Calculated properties

Calculations on HfK₂Li₂S₄ (C2/m, no. 12) with r2SCAN meta-GGA yield a mean Bader basin volume (K) of 21.0 Å³, a mean Bader basin volume (Li) of 3.3 Å³, a mean Bader basin volume (Hf) of 12.6 Å³ and a mean Bader basin volume (S) of 32.7 Å³. Calculations on CeCu₂LiP₂ (P3̄m1, no. 164) with r2SCAN meta-GGA yield an interband ε2 (3 eV) of 11 and an interband ε2 (5 eV) of 9.6.